Computed values

Calculations on a Si dopant on a La site complexed with a La vacancy defect in hexagonal lanthanum oxide (charge -1, spin 1/2, about C1 symmetry, nucleus: La with 7 O at 2.26 to 2.93 Å, 2.51 Å from the atom with the most spin) with DFT-HSE06 (remark: this charge is never the stable one; the isotropic part lacks core polarization) yield a smallest-magnitude principal value of the ¹³⁹La hyperfine tensor of -11.6 MHz, a middle eigenvalue of the ¹³⁹La hyperfine interaction tensor (ordered by absolute value) of -16.3 MHz and a ¹³⁹La A-tensor principal component (largest in magnitude) of -19.9 MHz.